Computed values

monoclinic EuCm3(PO4)4 (space group #8) was studied in r2SCAN, where its average atomic basin volume of europium from Bader analysis equals 14.6 Å3, its mean atomic basin volume of curium from Bader analysis equals 16.3 Å3, its average atomic basin volume of phosphorus from Bader analysis equals 2.8 Å3 and its average atomic basin volume of oxygen from Bader analysis equals 14.6 Å3. Within r2SCAN+rVV10, Rb2GeTe3 (space group C2/m) is found to have an average atomic basin volume of rubidium from Bader analysis of 31.3 Å3, an average atomic basin volume of germanium from Bader analysis of 20.6 Å3 and an average atomic basin volume of tellurium from Bader analysis of 54.0 Å3. Within r2SCAN, orthorhombic intermetallic Sc11Mg9Pt4 (space group #65) is found to have an average atomic basin volume of scandium from Bader analysis of 15.4 Å3, an average atomic basin volume of magnesium from Bader analysis of 19.8 Å3 and an average atomic basin volume of platinum from Bader analysis of 38.4 Å3. YCu2 (space group P6/mmm) was studied in r2SCAN, where its average atomic basin volume of yttrium from Bader analysis equals 15.7 Å3 and its average atomic basin volume of copper from Bader analysis equals 19.4 Å3. Within r2SCAN, cubic intermetallic LuPdCuCd (space group #216) is found to have an average atomic basin volume of lutetium from Bader analysis of 14.1 Å3, an average atomic basin volume of palladium from Bader analysis of 21.5 Å3, an average atomic basin volume of copper from Bader analysis of 17.1 Å3 and an average atomic basin volume of cadmium from Bader analysis of 18.7 Å3. Within r2SCAN, monoclinic intermetallic BaMg11Au (space group #12) is found to have an average atomic basin volume of barium from Bader analysis of 30.6 Å3, an average atomic basin volume of magnesium from Bader analysis of 18.0 Å3 and an average atomic basin volume of gold from Bader analysis of 63.0 Å3. tetragonal CsK2ReO4 (cesium potassium rhenium oxide) (space group #82) was studied in r2SCAN, where its average atomic basin volume of cesium from Bader analysis equals 33.2 Å3, its average atomic basin volume of potassium from Bader analysis equals 21.4 Å3, its average atomic basin volume of rhenium from Bader analysis equals 20.8 Å3 and its average atomic basin volume of oxygen from Bader analysis equals 17.4 Å3. Within r2SCAN, β-OsP4 is found to have an average atomic basin volume of osmium from Bader analysis of 16.9 Å3 and an average atomic basin volume of phosphorus from Bader analysis of 15.4 Å3. hexagonal intermetallic Sc3NiPt2In3 (space group #189) was studied in r2SCAN, where its average atomic basin volume of scandium from Bader analysis equals 11.1 Å3, its average atomic basin volume of nickel from Bader analysis equals 16.6 Å3, its average atomic basin volume of platinum from Bader analysis equals 27.2 Å3 and its average atomic basin volume of indium from Bader analysis equals 21.1 Å3. Within r2SCAN+rVV10, trigonal CsLiReBr6 (cesium lithium rhenium bromide) (space group #163) is found to have an average atomic basin volume of cesium from Bader analysis of 39.3 Å3, an average atomic basin volume of lithium from Bader analysis of 3.7 Å3, an average atomic basin volume of rhenium from Bader analysis of 15.0 Å3 and an average atomic basin volume of bromine from Bader analysis of 37.2 Å3. tetragonal intermetallic Ta4FeCu (space group #124) was studied in r2SCAN, where its average atomic basin volume of tantalum from Bader analysis equals 16.5 Å3, its average atomic basin volume of iron from Bader analysis equals 14.2 Å3 and its average atomic basin volume of copper from Bader analysis equals 14.7 Å3. Within r2SCAN, tetragonal intermetallic Zr2VAu (space group #123) is found to have an average atomic basin volume of zirconium from Bader analysis of 16.8 Å3, an average atomic basin volume of vanadium from Bader analysis of 18.1 Å3 and an average atomic basin volume of gold from Bader analysis of 25.8 Å3. Within r2SCAN, trigonal intermetallic Sc3TaFe8 (space group #156) is found to have an average atomic basin volume of scandium from Bader analysis of 10.8 Å3, an average atomic basin volume of tantalum from Bader analysis of 17.6 Å3 and an average atomic basin volume of iron from Bader analysis of 15.2 Å3. Within r2SCAN, SrRuZn3 (space group Pm-3m) is found to have an average atomic basin volume of strontium from Bader analysis of 20.8 Å3, an average atomic basin volume of ruthenium from Bader analysis of 23.0 Å3 and an average atomic basin volume of zinc from Bader analysis of 22.1 Å3. Within r2SCAN+U+rVV10, monoclinic Cs2WCl4F2 (space group #12) is found to have an average atomic basin volume of cesium from Bader analysis of 35.2 Å3, an average atomic basin volume of tungsten from Bader analysis of 12.3 Å3, an average atomic basin volume of chlorine from Bader analysis of 30.2 Å3 and an average atomic basin volume of fluorine from Bader analysis of 16.9 Å3. Within r2SCAN, orthorhombic intermetallic WPd4Au (space group #47) is found to have an average atomic basin volume of tungsten from Bader analysis of 14.1 Å3, an average atomic basin volume of palladium from Bader analysis of 15.1 Å3 and an average atomic basin volume of gold from Bader analysis of 17.5 Å3. rhombohedral KTmSe2 (potassium thulium selenide) (space group #166) was studied in r2SCAN+rVV10, where its average atomic basin volume of potassium from Bader analysis equals 21.0 Å3, its average atomic basin volume of thulium from Bader analysis equals 15.2 Å3 and its average atomic basin volume of selenium from Bader analysis equals 37.1 Å3. triclinic C8H20NiO8 (space group #2) was studied in r2SCAN+rVV10, where its average atomic basin volume of nickel from Bader analysis equals 8.9 Å3, its average atomic basin volume of hydrogen from Bader analysis equals 4.6 Å3, its average atomic basin volume of carbon from Bader analysis equals 7.4 Å3 and its average atomic basin volume of oxygen from Bader analysis equals 15.1 Å3. Within r2SCAN+U, Ba2ZrWO6 (space group I4/mmm) is found to have an average atomic basin volume of barium from Bader analysis of 21.9 Å3, an average atomic basin volume of zirconium from Bader analysis of 9.9 Å3, an average atomic basin volume of tungsten from Bader analysis of 10.8 Å3 and an average atomic basin volume of oxygen from Bader analysis of 13.1 Å3. orthorhombic intermetallic LaMg5Ir2 (space group #71) was studied in r2SCAN, where its average atomic basin volume of lanthanum from Bader analysis equals 24.3 Å3, its average atomic basin volume of magnesium from Bader analysis equals 9.1 Å3 and its average atomic basin volume of iridium from Bader analysis equals 50.1 Å3. Within r2SCAN+rVV10, La2AsN (space group P2/c) is found to have an average atomic basin volume of lanthanum from Bader analysis of 23.3 Å3, an average atomic basin volume of arsenic from Bader analysis of 35.3 Å3 and an average atomic basin volume of nitrogen from Bader analysis of 19.9 Å3. orthorhombic intermetallic Y4IrCu3 (space group #25) was studied in r2SCAN, where its average atomic basin volume of yttrium from Bader analysis equals 17.0 Å3, its average atomic basin volume of iridium from Bader analysis equals 30.6 Å3 and its average atomic basin volume of copper from Bader analysis equals 24.5 Å3. tetragonal Sr5Si3F (space group #140) was studied in r2SCAN, where its average atomic basin volume of strontium from Bader analysis equals 21.4 Å3, its average atomic basin volume of silicon from Bader analysis equals 44.5 Å3 and its average atomic basin volume of fluorine from Bader analysis equals 15.7 Å3. orthorhombic intermetallic Pd5CuZn6 (space group #65) was studied in r2SCAN, where its average atomic basin volume of palladium from Bader analysis equals 16.7 Å3, its average atomic basin volume of copper from Bader analysis equals 12.7 Å3 and its average atomic basin volume of zinc from Bader analysis equals 11.5 Å3. Within r2SCAN, Ac3Re2O10 (space group C2/m) is found to have an average atomic basin volume of actinium from Bader analysis of 20.8 Å3, an average atomic basin volume of rhenium from Bader analysis of 9.5 Å3 and an average atomic basin volume of oxygen from Bader analysis of 13.2 Å3. Within r2SCAN, FeGeP6 (space group C2/m) is found to have an average atomic basin volume of iron from Bader analysis of 10.5 Å3, an average atomic basin volume of germanium from Bader analysis of 13.8 Å3 and an average atomic basin volume of phosphorus from Bader analysis of 17.3 Å3. Within r2SCAN, tetragonal SrMn2AsP (space group #107) is found to have an average atomic basin volume of strontium from Bader analysis of 19.8 Å3, an average atomic basin volume of manganese from Bader analysis of 13.2 Å3, an average atomic basin volume of arsenic from Bader analysis of 29.8 Å3 and an average atomic basin volume of phosphorus from Bader analysis of 27.7 Å3. hexagonal intermetallic La16Al13 (space group #189) was studied in r2SCAN, where its average atomic basin volume of lanthanum from Bader analysis equals 27.4 Å3 and its average atomic basin volume of aluminum from Bader analysis equals 29.3 Å3. Within r2SCAN, orthorhombic intermetallic Zr2Fe2Zn (space group #71) is found to have an average atomic basin volume of zirconium from Bader analysis of 15.6 Å3, an average atomic basin volume of iron from Bader analysis of 17.5 Å3 and an average atomic basin volume of zinc from Bader analysis of 16.4 Å3. monoclinic K3Fe(CN)6 (space group #14) was studied in r2SCAN, where its average atomic basin volume of potassium from Bader analysis equals 21.6 Å3, its average atomic basin volume of iron from Bader analysis equals 7.8 Å3, its average atomic basin volume of carbon from Bader analysis equals 11.4 Å3 and its average atomic basin volume of nitrogen from Bader analysis equals 24.5 Å3. KHgUBr6 (space group P-31c) was studied in r2SCAN+U, where its average atomic basin volume of potassium from Bader analysis equals 23.5 Å3, its average atomic basin volume of mercury from Bader analysis equals 42.5 Å3, its average atomic basin volume of uranium from Bader analysis equals 18.9 Å3 and its average atomic basin volume of bromine from Bader analysis equals 42.2 Å3. triclinic EuCdP2O7 (space group #2) was studied in r2SCAN, where its average atomic basin volume of europium from Bader analysis equals 18.1 Å3, its average atomic basin volume of cadmium from Bader analysis equals 14.8 Å3, its average atomic basin volume of phosphorus from Bader analysis equals 2.8 Å3 and its average atomic basin volume of oxygen from Bader analysis equals 14.7 Å3.